Sn₆STe₅ (#164), (10-10) in-plane biaxial strain of -1.5%; B3LYP (remark: doubtful: the cells may differ in a second way, such as a distortion that only some of them made, so their differences needn't come from the stated change); calculated Eg^dir 0.824 eV; strain energy 1.658 meV per atom; ⟨σ∥⟩ (tension positive) -1.026 GPa